diyttrium carbide electride (space group R-3m) | PBEsol | near-Fermi-level density of states (DOS, window half-width ≈ 0.4 eV) 0.820 states/eV per atom
V₂FePt₃, (010)-oriented film, thickness ≈ 11 Å, indexed as {110} in the underlying tetragonal cell | PBEsol+DMFT (remark: not the ground state) | maximum long-time d-shell magnetic moment in the paramagnetic phase 1.417 μB | largest instantaneous d-shell magnetic moment 2.250 μB | m*/m_band 2.031
VPtGa (space group I4mm), neutral Pt vacancy (Vac_Pt), simulation box of 27 atoms | LDA | near-Fermi-level density of states (DOS, window half-width ≈ 0.4 eV) 0.758 states/eV per atom
RuPSe (space group P2₁/c) | r²SCAN+D3(BJ)-ATM | ΔH_f -0.57 eV/atom